HSE12 gives Mg2Al2S3Te2 (P-3m1) a calculated band gap of 3.30 eV.
r2SCAN gives SnSi3O8 (C2) ((001)-plane biaxial strain: +4.5%) (remark: doubtful: the cells may differ in a second way, such as a distortion that only some of them made, so their differences needn't come from the stated change) a hole mass (harmonic mean over directions) of 4.711 m_e and an energy relative to the unstrained cell of 2.983 meV/atom.
PBEsol gives Mn2Co3Pt4Ni3 (P2/m) ((001)-plane biaxial strain: +3%) a magnetic moment of 1.29 μB/atom.
TASK predicts that Ca4Co3Ir3Pb2 (R-3m) has a density of states within about 0.4 eV of the Fermi level of 0.678 states/eV per atom, a spin polarisation near the Fermi level of -30.78 % and a largest spin moment on one atom of 1.903 μB.